{"formula": "hydroxylated monoclinic ZrO2(-111), with 4.5 bridging OH per nm²", "case": "surface O atom (bonded to Zr, and to Hf of the adsorbate; 0.7 Å above the adsorbate-free surface's top heavy atom; one of 2 alike) beside the adsorbed product of the step O-H* + O-HfCl3* → (O)2HfCl2* + HCl (earlier: HfCl4 binds at O-H and loses Cl as HCl), coverage 0.75 per nm²", "xc": "r²SCAN+rVV10", "remark": "the product may have lower forms", "d_O-Zr [Å]": 1.94, "surface–adsorbate O–Hf bond length [Å]": 1.99}